Computed values

## TaAu3Se2Te2 (Cmm2, orthorhombic)
PBE+SOC results
CBM effective mass: 0.25 m_0

## MnTe (P63/mmc, hexagonal), ε_[11-20] = -1%, uniaxial
PBEsol results
remark: not the ground state
mass per unit volume: 7.304 g/cm³
avg. transverse strain ε_T: 0.271 %
observed: unstrained MnTe (hexagonal, P63/mmc): density = 6 g/cm³ (298 K)